Simulation summary

At the GGA-PBEsol level, rhombohedral thallium protactinium oxide (TlPaO4) in R-3m, rhombohedral shows a net spin moment of 0.00 Bohr magnetons per atom.